Calculated properties

formula	space group	method	remark	formation energy [eV/atom]
Cs2GeCl5Br	I4mm, no. 107	PBEsol	-	-1.48
beryllium cadmium selenide (BeCdSe2)	I-42d, no. 122	SOGGA	-	-0.61
SnHg4S4Te	R3m, no. 160	MACE-MPA-0 (machine-learned potential)	-	-0.05
intermetallic Nb3MnFe2	P4/mmm, no. 123	RPA@PBEsol	doubtful: it includes the strain energy of another functional's geometry	-0.04
intermetallic Sc3Au4	I4/mmm, no. 139	r2SCAN	-	-0.78
C2H6Zn	P2_1/c, no. 14	SCAN+rVV10	doubtful: it includes the strain energy of another functional's geometry	-0.06
Zr4PtCu	I422	LAK	doubtful: it includes the strain energy of another functional's geometry	-0.45
magnesium beryllium zinc telluride (Mg2BeZn2Te5)	I-4m2, no. 119	PBEsol	-	-0.53
intermetallic Pt7Al	Fm-3m, no. 225	PET-OMAD-S (machine-learned potential)	-	-0.35
Al4InP2As3	I-4m2, no. 119	SevenNet-0 (machine-learned potential)	-	-0.49
La2GaAl2Sb	P-6m2	TM	-	-0.66
Ti3Nb3Ge2Si	P-62m	PBEsol	-	-0.66
Ga2Al4AsSb5	P3m1	PBEsol	-	-0.14
GdCoC2	Cc	r2SCAN	-	-0.41
Ba2TeSeS2	Pm	MS-PBEl	doubtful: it includes the strain energy of another functional's geometry	-1.39
intermetallic Hf4ZrIr5	P4/mmm, no. 123	PBEsol	-	-0.88